Calculated properties

Compound; Symmetry; Functional; Result
rhombohedral Sc₂SbBi; R-3m; optB88-vdW; "average DOS within approximately ±0.2 eV of the Fermi level 0.191 states/eV per atom; mean magnitude of the group velocity on the Fermi surface 6.119 10⁵ m/s"
orthorhombic Sc₂Fe₂Ge₃; Cmcm; r2SCAN; ΔE_f -0.49 eV per atom